Relaxed structures from a DFT study of interstitial In near the interface of amorphous HfO2 on amorphous In3GaZn2O8

They can include metastable forms and reference structures, such as a clean host or a free molecule. Learned potentials proposed many of the starting structures, and made any amorphous part.

A periodic cell (Ga10Hf40In31O160Zn20, charge +3), relaxed in r2SCAN:
261
Lattice="11 0 0 0 11 0 0 0 26.6804" pbc="T T T"
O 5.225 3.37 0.007
In 1.721 9.291 0.174
O 4.35 5.881 0.31
O 5.001 0.016 0.555
Ga 0.829 4.109 0.739
O 3.455 8.376 0.802
In 9.589 1.884 0.923
O 10.488 5.439 1.021
Zn 4.982 1.833 1.141
O 0.428 7.827 1.066
O 7.013 5.458 1.385
Zn 6.899 7.533 1.486
O 7.384 9.708 1.505
O 8.884 7.413 1.711
In 9.584 9.486 1.77
O 0.597 2.639 1.937
O 1.944 5.13 1.922
O 0.693 10.233 1.859
In 1.881 0.965 1.971
Zn 5.757 4.152 1.995
In 3.661 6.602 2.082
In 4.748 9.624 2.094
Zn 7.169 0.502 2.217
Ga 0.658 6.48 2.292
O 6.446 2.352 2.425
In 8.82 5.287 2.355
O 9.213 0.483 2.475
O 3.527 2.17 2.499
O 9.128 3.248 2.772
O 5.341 7.716 2.796
Zn 3.047 3.895 3.186
O 3.031 10.512 3.184
O 4.633 5.055 3.309
O 2.058 7.355 3.303
O 5.666 10.898 3.587
In 1.417 9.296 3.668
Zn 7.62 2.503 3.936
In 10.977 3.269 3.938
O 10.718 6.176 3.88
O 10.216 9.186 3.9
Zn 4.125 1.02 4.09
O 7.971 5.683 4.245
O 0.66 1.222 4.315
In 9.85 0.18 4.53
O 1.793 4.257 4.639
In 5.689 6.544 4.636
In 9.117 7.499 4.605
O 7.933 0.738 4.932
O 7.164 8.139 4.857
In 1.561 6.376 5.216
In 6.539 10.002 5.275
O 3.285 1.86 5.611
O 9.855 3.707 5.598
O 3.726 6.849 5.555
O 7.103 3.136 5.711
O 1.654 8.669 5.725
Ga 8.125 4.693 5.84
O 4.597 9.732 6.23
In 1.535 0.897 6.256
O 6.382 5.573 6.347
In 2.579 3.745 6.535
O 9.872 7.766 6.53
Ga 3.394 8.345 6.549
O 10.658 10.929 6.545
In 7.594 1.424 6.962
Zn 5.626 3.594 6.958
Zn 0.225 9.038 7.009
O 1.176 5.429 7.126
O 7.479 10.322 7.152
O 5.535 1.564 7.369
Ga 4.429 0.112 7.479
O 8.822 5.194 7.506
In 10.547 3.92 7.627
O 4.058 4.442 7.64
O 1.218 2.527 7.696
O 2.63 0.094 7.848
O 9.203 2.202 8.002
Ga 9.135 6.941 7.963
Zn 6.257 6.037 8.171
O 2.864 8.011 8.28
In 10.09 0.332 8.59
Zn 1.575 6.538 8.79
O 7.544 7.469 8.752
O 6.399 4.016 8.856
O 0.413 9.63 8.854
In 7.022 9.567 9.017
O 5.011 10.394 9.138
O 10.511 6.883 9.234
Zn 2.053 1.885 9.395
O 7.406 1.17 9.646
Zn 5.55 1.323 9.62
In 2.51 9.662 9.569
In 8.11 3.315 9.739
In 4.402 4.372 9.725
O 3.983 2.33 9.845
O 10.128 4.143 9.766
O 9.001 9.911 9.771
O 5.283 6.363 9.857
O 2.627 5.577 10.183
Ga 10.516 8.665 10.282
O 10.45 1.135 10.461
O 2.259 0.388 10.692
O 1.372 8.011 10.743
Ga 9.846 5.818 10.755
In 7.021 6.992 11.01
O 6.575 9.038 11.042
O 8.055 5.192 11.141
In 3.724 7.143 11.096
O 1.668 2.903 11.161
In 8.548 0.51 11.291
O 9.197 7.579 11.293
O 3.629 9.149 11.445
In 10.629 2.951 11.628
O 8.521 2.631 11.764
Ga 5.209 10.015 11.757
Zn 0.744 0.302 11.853
In 3.536 1.837 11.905
O 4.089 4.039 12.019
O 5.444 0.833 12.076
In 2.031 4.746 12.086
O 10.768 9.627 12.074
O 10.882 5.162 12.163
O 5.396 6.746 12.526
In 1.312 8.285 12.825
Zn 8.066 4.163 12.9
O 7.992 10.588 13.017
O 2.616 6.553 13.126
In 9.122 8.722 13.101
O 10.817 1.426 13.156
Ga 4.989 5.075 13.239
O 2.621 0.928 13.542
O 5.224 9.818 13.69
O 6.397 4.058 13.762
O 1.248 3.858 13.919
O 10.692 7.425 13.866
O 7.72 7.584 14.014
Zn 5.876 7.962 14.036
Hf 6.397 0.404 14.278
O 9.22 4.505 14.407
Hf 10.978 5.511 14.381
Zn 3.375 10.332 14.38
O 2.265 8.719 14.647
Hf 1.212 1.975 14.701
Zn 9.83 0.668 14.757
O 4.322 5.269 14.969
O 5.199 1.898 15.063
O 8.106 0.397 15.395
Hf 3.142 6.956 15.358
O 0.529 10.896 15.38
Zn 8.3 6.687 15.576
O 10.477 2.39 15.678
O 4.896 7.956 15.687
Hf 5.83 3.878 15.754
O 1.495 5.859 15.815
O 2.484 2.355 16.222
O 10.002 5.912 16.242
O 5.872 10.748 16.174
O 7.488 2.765 16.35
O 3.13 10.691 16.304
Hf 9.262 3.82 16.445
O 6.947 5.431 16.372
Hf 1.378 9.701 16.718
Hf 4.344 1.198 16.854
O 7.652 7.939 17.024
Hf 5.821 8.919 17.22
Hf 7.801 0.904 17.339
O 4.683 3.386 17.329
O 2.491 7.802 17.258
O 10.804 8.267 17.372
O 0.14 4.101 17.597
Hf 0.649 6.392 17.647
O 9.497 10.681 17.658
Hf 2.019 3.309 17.908
O 9.245 2.081 18.237
O 8.625 4.634 18.215
O 5.951 1.266 18.319
Hf 7.078 6.005 18.345
Hf 9.049 8.8 18.331
O 5.315 7.379 18.437
O 4.501 9.898 18.525
O 7.234 10.021 18.517
O 1.298 10.657 18.489
O 3.369 1.882 18.676
O 2.194 5.17 18.718
O 0.903 2.13 19.127
Hf 10.49 0.563 19.238
O 5.981 4.809 19.349
Hf 5.236 2.998 19.445
Hf 10.053 3.683 19.442
Hf 3.63 8.149 19.405
O 10.691 5.88 19.5
O 8.346 7.184 19.474
O 1.517 7.726 19.748
O 10.015 9.48 19.998
Hf 5.903 10.714 20.033
Hf 2.505 0.686 20.103
O 6.831 2.437 20.497
Hf 1.539 5.784 20.641
O 4.521 1.048 20.738
O 9.827 1.948 20.701
O 3.638 6.572 20.677
O 8.73 4.517 20.752
O 2.727 9.722 20.751
O 5.085 9.043 20.914
O 0.639 0.194 21.013
O 0.493 3.997 21.039
Hf 9.301 6.37 21.131
O 4.309 3.701 21.168
Hf 0.712 9.081 21.191
O 7.34 10.694 21.37
O 2.304 1.94 21.728
O 0.108 6.99 21.885
Hf 7.47 3.499 21.976
Hf 0.316 2.16 22.076
O 8.023 7.644 22.065
Hf 4.4 5.498 22.244
O 6.419 5.237 22.373
O 2.256 5.631 22.55
Hf 3.898 9.159 22.588
Hf 8.218 9.553 22.634
Hf 4.15 2.163 22.665
O 1.964 8.561 22.827
O 10.229 9.432 22.788
O 4.204 0.043 23.136
O 8.87 5.432 23.104
O 6.193 2.377 23.269
O 8.899 2.648 23.258
O 4.809 7.417 23.295
O 0.626 0.696 23.729
O 4.055 4.06 23.668
O 0.428 3.272 23.822
Hf 7.25 6.638 23.77
Hf 1.342 6.87 23.819
O 7.282 8.693 24.247
O 8.61 10.948 24.235
Hf 9.725 4.229 24.519
O 3.224 1.853 24.585
Hf 7.545 1.721 24.658
Hf 10.502 10.294 24.665
O 3.657 9.229 24.897
O 6.114 0.237 24.965
O 5.746 5.824 24.97
O 10.928 5.931 24.959
O 2.806 6.331 25.057
O 0.542 8.531 25.212
Hf 4.11 0.138 25.271
Hf 1.179 1.935 25.269
O 8.045 3.524 25.492
O 8.38 6.316 25.515
Hf 3.855 4.408 25.626
Hf 4.502 7.444 25.581
Hf 7.267 9.916 26.07
O 10.822 0.625 26.187
O 10.596 3.196 26.228
Zn 6.892 4.867 26.241
O 9.273 9.182 26.236
O 2.171 3.55 26.283
Hf 10.012 7.171 26.345
O 2.368 0.366 26.535
O 6.059 8.321 26.534
O 7.919 0.98 26.635

A periodic cell (Ga10Hf40In31O160Zn20, charge +3), relaxed in r2SCAN:
261
Lattice="11 0 0 0 11 0 0 0 26.6804" pbc="T T T"
In 1.737 9.29 0.18
O 4.334 5.801 0.314
O 5.049 0.037 0.539
Ga 0.854 4.097 0.781
O 3.46 8.328 0.77
In 9.577 1.887 0.92
O 10.514 5.439 1.018
Zn 5.017 1.889 1.107
O 0.414 7.829 1.059
O 6.933 5.427 1.376
Zn 6.889 7.52 1.467
O 7.401 9.686 1.512
O 8.867 7.392 1.689
In 9.605 9.483 1.757
O 0.7 10.224 1.816
In 1.882 0.961 2.015
O 1.953 5.151 1.954
In 4.801 9.607 2.042
O 0.629 2.687 2.083
In 3.657 6.594 2.077
Zn 7.177 0.488 2.204
Zn 5.849 4.161 2.285
In 8.777 5.307 2.254
Ga 0.67 6.513 2.295
O 6.455 2.359 2.447
O 9.224 0.498 2.48
O 3.56 2.177 2.468
O 9.108 3.288 2.723
O 5.344 7.699 2.789
O 3.13 10.471 3.071
Zn 3.044 3.865 3.194
O 2.027 7.409 3.326
O 4.599 5.079 3.393
O 5.717 10.893 3.581
In 1.437 9.417 3.715
Zn 7.704 2.459 3.939
In 10.921 3.686 3.876
O 10.733 6.022 3.856
O 10.187 9.128 3.868
Zn 4.146 0.991 4.055
O 0.917 0.605 4.244
O 7.998 5.66 4.214
In 9.897 0.161 4.518
In 9.11 7.47 4.586
O 1.832 4.296 4.657
In 5.673 6.588 4.667
O 7.99 0.728 4.946
O 7.164 8.129 4.885
In 1.643 6.424 5.239
In 6.562 10.009 5.279
O 3.273 1.878 5.551
O 9.848 3.583 5.589
O 3.754 6.9 5.597
O 7.101 3.124 5.686
Ga 8.102 4.683 5.824
O 1.673 8.685 5.767
In 1.589 0.829 6.247
O 6.392 5.567 6.338
O 4.621 9.756 6.254
In 2.586 3.717 6.537
O 9.885 7.76 6.502
Ga 3.41 8.39 6.596
O 10.647 10.971 6.572
In 7.61 1.424 6.964
Zn 5.625 3.571 6.955
Zn 0.203 9.06 7
O 1.183 5.424 7.118
O 7.49 10.321 7.16
O 5.555 1.567 7.337
O 8.864 5.191 7.448
Ga 4.481 0.118 7.53
In 10.56 3.896 7.619
O 4.064 4.442 7.629
O 1.225 2.496 7.679
O 2.672 0.092 7.87
Ga 9.152 6.934 7.94
O 9.197 2.218 8.021
Zn 6.269 6.028 8.166
O 2.892 8.006 8.319
In 10.099 0.346 8.599
O 7.564 7.455 8.741
O 6.417 4.027 8.843
Zn 1.578 6.531 8.785
O 0.418 9.63 8.85
In 7.049 9.555 9.023
O 10.517 6.883 9.221
O 5.047 10.387 9.175
Zn 2.068 1.873 9.383
In 2.498 9.656 9.586
O 7.422 1.169 9.656
In 8.114 3.31 9.741
In 4.412 4.362 9.713
Zn 5.567 1.284 9.768
O 3.994 2.322 9.835
O 10.135 4.147 9.758
O 9.014 9.914 9.78
O 5.294 6.356 9.852
O 2.634 5.572 10.176
Ga 10.519 8.663 10.28
O 10.461 1.14 10.468
O 2.257 0.387 10.698
Ga 9.854 5.817 10.746
O 1.362 8.006 10.747
In 7.027 6.98 11.012
O 8.064 5.186 11.14
In 3.732 7.135 11.082
O 6.589 9.023 11.05
O 1.672 2.907 11.15
In 8.567 0.512 11.302
O 9.204 7.574 11.289
O 3.625 9.136 11.451
In 10.636 2.957 11.632
Ga 5.21 9.999 11.746
O 8.53 2.632 11.769
Zn 0.746 0.301 11.865
In 3.516 1.845 11.905
O 5.427 0.83 11.999
O 4.092 4.037 12.017
In 2.036 4.749 12.081
O 10.769 9.629 12.078
O 10.887 5.163 12.159
O 5.397 6.744 12.524
In 1.316 8.282 12.826
Zn 8.072 4.165 12.903
O 7.994 10.592 13.023
O 2.618 6.549 13.125
In 9.123 8.719 13.097
O 10.817 1.427 13.161
Ga 4.989 5.074 13.24
O 2.621 0.929 13.546
O 5.23 9.835 13.68
O 6.401 4.058 13.759
O 1.249 3.854 13.913
O 10.694 7.424 13.865
O 7.72 7.587 14.015
Zn 5.876 7.968 14.029
Hf 6.415 0.399 14.3
O 9.228 4.502 14.407
Hf 10.984 5.511 14.38
Zn 3.379 10.334 14.383
O 2.273 8.72 14.644
Hf 1.214 1.975 14.708
Zn 9.837 0.664 14.767
O 4.329 5.271 14.971
O 5.208 1.894 15.057
O 8.118 0.376 15.413
Hf 3.146 6.958 15.359
O 0.537 10.895 15.383
Zn 8.304 6.691 15.577
O 10.479 2.387 15.685
O 4.901 7.962 15.682
Hf 5.84 3.878 15.753
O 1.499 5.858 15.813
O 2.489 2.361 16.223
O 10.007 5.913 16.24
O 5.875 10.745 16.176
O 7.497 2.757 16.345
O 3.133 10.694 16.307
Hf 9.266 3.822 16.447
O 6.958 5.427 16.372
Hf 1.383 9.703 16.728
Hf 4.35 1.2 16.857
O 7.659 7.937 17.029
Hf 5.827 8.914 17.225
O 4.697 3.38 17.326
O 2.493 7.804 17.254
Hf 7.81 0.904 17.353
O 10.808 8.267 17.375
O 0.141 4.1 17.598
Hf 0.651 6.391 17.646
O 9.506 10.682 17.67
Hf 2.019 3.308 17.912
O 8.631 4.634 18.216
O 5.956 1.263 18.32
O 9.244 2.08 18.254
Hf 7.086 6.005 18.349
Hf 9.055 8.801 18.339
O 5.32 7.378 18.437
O 4.508 9.897 18.526
O 7.239 10.02 18.521
O 1.301 10.661 18.495
O 3.372 1.881 18.674
O 2.195 5.17 18.713
O 0.902 2.133 19.132
Hf 10.492 0.565 19.254
O 5.989 4.808 19.349
Hf 5.245 2.997 19.448
Hf 3.634 8.154 19.413
Hf 10.057 3.686 19.451
O 10.693 5.881 19.5
O 8.349 7.186 19.484
O 1.522 7.731 19.751
O 10.022 9.482 20.002
Hf 5.905 10.71 20.04
Hf 2.508 0.687 20.106
O 6.835 2.431 20.505
Hf 1.542 5.787 20.64
O 4.523 1.046 20.736
O 9.832 1.954 20.721
O 3.643 6.565 20.663
O 8.727 4.518 20.752
O 2.729 9.725 20.754
O 5.083 9.041 20.92
O 0.643 0.196 21.022
O 0.495 4.002 21.048
Hf 9.302 6.369 21.141
O 4.312 3.701 21.156
Hf 0.714 9.083 21.197
O 7.34 10.679 21.378
O 2.304 1.947 21.725
O 0.109 6.995 21.883
Hf 7.479 3.493 21.986
Hf 0.325 2.165 22.093
O 8.031 7.633 22.087
Hf 4.408 5.505 22.235
O 6.426 5.229 22.386
O 2.262 5.644 22.541
Hf 3.898 9.162 22.602
Hf 4.152 2.169 22.66
Hf 8.211 9.545 22.655
O 1.964 8.572 22.833
O 10.222 9.434 22.794
O 4.196 0.052 23.136
O 8.879 5.409 23.113
O 6.189 2.385 23.276
O 8.881 2.652 23.294
O 4.795 7.408 23.297
O 4.036 4.068 23.64
O 0.629 0.692 23.737
O 0.421 3.266 23.848
Hf 7.267 6.614 23.799
Hf 1.346 6.874 23.818
O 7.29 8.669 24.27
O 8.604 10.95 24.252
O 3.217 1.866 24.575
Hf 9.72 4.231 24.553
Hf 7.523 1.724 24.683
Hf 10.499 10.295 24.671
O 6.121 0.21 24.937
O 3.684 9.231 24.9
O 5.753 5.816 24.979
O 10.937 5.928 24.952
O 2.797 6.326 25.056
O 0.546 8.533 25.212
Hf 4.118 0.149 25.272
Hf 1.186 1.921 25.287
O 8.399 6.27 25.529
O 8.087 3.495 25.567
Hf 3.852 4.35 25.606
Hf 4.488 7.411 25.583
Hf 7.259 9.908 26.072
O 10.813 0.626 26.195
O 9.271 9.174 26.234
O 10.634 3.183 26.278
O 2.194 3.506 26.343
Zn 6.781 4.734 26.261
Hf 10.022 7.169 26.328
O 5.284 3.226 26.437
O 2.379 0.371 26.533
O 6.037 8.321 26.549
O 7.899 0.96 26.663

A periodic cell (Ga10Hf40In31O160Zn20, charge +3), relaxed in r2SCAN:
261
Lattice="11 0 0 0 11 0 0 0 26.6804" pbc="T T T"
In 1.73 9.274 0.166
O 4.356 5.784 0.328
O 5.017 0.05 0.545
Ga 0.852 4.104 0.757
O 3.448 8.327 0.799
In 9.594 1.869 0.915
O 10.517 5.439 1.026
Zn 5.064 1.915 1.093
O 0.422 7.835 1.088
O 7 5.393 1.426
Zn 6.907 7.483 1.489
O 7.378 9.68 1.521
O 8.882 7.385 1.731
In 9.59 9.477 1.768
O 0.699 10.25 1.832
In 1.941 0.962 1.905
O 0.644 2.628 1.95
O 1.953 5.148 1.955
In 4.811 9.604 2.034
In 3.657 6.586 2.078
Zn 7.179 0.489 2.221
In 8.855 5.263 2.348
Ga 0.653 6.494 2.313
Zn 5.889 4.196 2.39
O 9.21 0.474 2.484
O 3.588 2.177 2.456
O 6.457 2.376 2.458
O 9.156 3.221 2.75
O 5.338 7.694 2.808
Zn 3.04 3.861 3.15
O 3.087 10.501 3.068
O 4.576 5.091 3.435
O 2.028 7.366 3.378
In 1.442 9.35 3.634
O 5.704 10.874 3.571
Zn 7.702 2.471 3.949
In 10.993 3.161 3.948
O 10.726 6.123 3.892
O 10.225 9.159 3.884
Zn 4.145 0.977 4.045
O 7.971 5.681 4.222
O 0.681 1.132 4.312
In 9.85 0.141 4.547
O 1.82 4.131 4.645
In 9.124 7.482 4.587
In 5.627 6.634 4.703
O 7.944 0.746 4.944
O 7.178 8.146 4.905
In 1.592 6.195 5.188
In 6.558 10.024 5.295
O 3.299 1.708 5.613
O 9.846 3.669 5.568
O 3.612 6.99 5.561
O 7.096 3.157 5.685
O 1.762 9.362 5.747
Ga 8.127 4.699 5.811
In 1.587 0.643 6.233
O 6.358 5.598 6.34
O 4.66 9.784 6.302
In 2.583 3.54 6.542
O 9.98 7.729 6.49
Ga 3.325 8.514 6.522
O 10.573 10.954 6.573
In 7.593 1.451 6.969
Zn 5.631 3.63 6.951
Zn 0.218 9.074 7.004
O 1.183 5.36 7.104
O 7.506 10.349 7.167
O 5.558 1.621 7.385
Ga 4.479 0.168 7.549
O 8.844 5.212 7.455
In 10.551 3.887 7.603
O 4.013 4.422 7.591
O 1.17 2.425 7.673
Ga 9.183 6.946 7.934
O 2.691 0.162 7.975
O 9.176 2.247 8.018
Zn 6.3 6.067 8.173
O 2.744 8.068 8.21
In 10.085 0.38 8.596
Zn 1.578 6.519 8.732
O 7.592 7.485 8.726
O 6.402 4.077 8.842
O 0.405 9.67 8.854
In 7.054 9.575 9.025
O 10.538 6.901 9.219
O 5.076 10.422 9.194
Zn 2.075 1.835 9.369
In 2.482 9.666 9.599
O 7.425 1.215 9.67
In 8.103 3.345 9.742
O 10.127 4.172 9.75
In 4.386 4.395 9.681
Zn 5.571 1.331 9.76
O 3.989 2.352 9.842
O 5.276 6.4 9.837
O 9.009 9.945 9.79
O 2.622 5.608 10.16
Ga 10.515 8.693 10.282
O 10.459 1.16 10.469
O 2.261 0.392 10.743
Ga 9.855 5.838 10.74
O 1.355 8.05 10.766
In 7.018 6.997 11.008
O 1.67 2.928 11.141
O 8.058 5.21 11.139
In 3.724 7.142 11.115
O 6.603 9.039 11.06
In 8.565 0.541 11.307
O 9.206 7.592 11.279
O 3.643 9.148 11.423
In 10.636 2.977 11.617
Ga 5.215 10.029 11.722
O 8.533 2.662 11.772
Zn 0.734 0.32 11.874
In 3.51 1.867 11.906
O 5.428 0.855 12.02
O 4.081 4.07 12.009
In 2.025 4.767 12.072
O 10.747 9.654 12.092
O 10.881 5.184 12.159
O 5.396 6.754 12.526
In 1.292 8.305 12.84
Zn 8.067 4.185 12.903
O 7.982 10.616 13.021
O 2.61 6.572 13.122
In 9.102 8.737 13.09
O 10.812 1.454 13.163
Ga 4.984 5.084 13.241
O 2.628 0.964 13.565
O 5.217 9.849 13.668
O 6.395 4.067 13.76
O 1.247 3.881 13.915
O 10.675 7.44 13.871
O 7.709 7.603 14.016
Zn 5.866 7.992 14.022
Hf 6.401 0.414 14.287
O 9.215 4.528 14.412
Hf 10.973 5.528 14.382
Zn 3.374 10.353 14.38
Hf 1.208 2.002 14.705
O 2.262 8.737 14.652
Zn 9.828 0.688 14.765
O 4.321 5.285 14.972
O 5.201 1.91 15.061
O 8.107 0.398 15.407
Hf 3.141 6.971 15.362
O 0.526 10.915 15.384
Zn 8.296 6.704 15.575
O 10.47 2.41 15.685
O 4.893 7.977 15.679
Hf 5.832 3.89 15.753
O 1.489 5.88 15.817
O 2.479 2.378 16.229
O 9.998 5.926 16.249
O 5.865 10.755 16.171
O 3.126 10.706 16.308
O 7.488 2.772 16.35
Hf 9.255 3.839 16.45
O 6.953 5.438 16.375
Hf 1.373 9.717 16.718
Hf 4.341 1.214 16.853
O 7.649 7.947 17.03
Hf 5.818 8.927 17.223
Hf 7.799 0.914 17.347
O 4.693 3.393 17.329
O 2.495 7.816 17.265
O 10.803 8.279 17.374
O 0.131 4.112 17.605
Hf 0.642 6.403 17.653
O 9.495 10.689 17.666
Hf 2.007 3.316 17.919
O 8.618 4.642 18.225
O 5.946 1.27 18.317
O 9.237 2.087 18.253
Hf 9.047 8.808 18.337
Hf 7.072 6.016 18.35
O 5.308 7.384 18.432
O 4.497 9.903 18.531
O 7.23 10.028 18.522
O 1.294 10.668 18.491
O 3.365 1.891 18.676
O 2.186 5.181 18.718
O 0.892 2.136 19.134
Hf 10.482 0.569 19.249
Hf 5.239 3.003 19.442
O 5.981 4.818 19.359
Hf 3.615 8.156 19.397
Hf 10.043 3.692 19.452
O 10.68 5.888 19.506
O 8.336 7.195 19.486
O 1.503 7.734 19.749
O 10.016 9.486 19.999
Hf 5.899 10.713 20.041
Hf 2.502 0.683 20.097
O 6.828 2.43 20.5
Hf 1.529 5.793 20.644
O 4.515 1.047 20.735
O 9.819 1.956 20.719
O 3.63 6.579 20.666
O 8.722 4.522 20.765
O 2.719 9.72 20.753
O 5.079 9.044 20.921
O 0.635 0.197 21.017
O 0.491 4.004 21.042
Hf 9.29 6.377 21.144
O 4.301 3.701 21.151
Hf 0.703 9.084 21.199
O 7.332 10.683 21.385
O 2.299 1.943 21.718
O 0.098 6.998 21.89
Hf 7.469 3.486 21.985
Hf 0.319 2.164 22.078
O 8.014 7.64 22.094
Hf 4.404 5.503 22.222
O 6.419 5.224 22.391
O 2.257 5.648 22.546
Hf 3.895 9.152 22.595
Hf 4.144 2.165 22.651
Hf 8.192 9.55 22.668
O 1.956 8.572 22.84
O 10.205 9.437 22.796
O 4.194 0.041 23.131
O 8.875 5.426 23.12
O 6.178 2.375 23.272
O 8.867 2.651 23.299
O 4.794 7.399 23.304
O 4.03 4.07 23.632
O 0.611 0.695 23.728
O 0.416 3.272 23.828
Hf 7.261 6.612 23.803
Hf 1.343 6.871 23.826
O 7.273 8.668 24.285
O 8.593 10.951 24.267
Hf 9.711 4.231 24.549
O 3.203 1.86 24.561
Hf 7.503 1.735 24.696
Hf 10.488 10.298 24.671
O 6.117 0.204 24.948
O 3.686 9.223 24.912
O 5.756 5.809 24.993
O 10.934 5.928 24.966
O 2.796 6.334 25.074
O 0.532 8.53 25.219
Hf 4.116 0.149 25.26
Hf 1.172 1.938 25.262
O 8.392 6.29 25.542
O 8.075 3.509 25.559
Hf 3.873 4.343 25.597
Hf 4.495 7.405 25.583
Hf 7.253 9.901 26.085
O 10.812 0.632 26.188
O 10.622 3.197 26.247
O 2.198 3.515 26.321
Zn 6.787 4.741 26.303
Hf 10.015 7.161 26.348
O 9.266 9.173 26.252
O 5.309 3.19 26.369
O 2.365 0.347 26.501
O 6.03 8.308 26.581
O 7.891 0.963 26.676
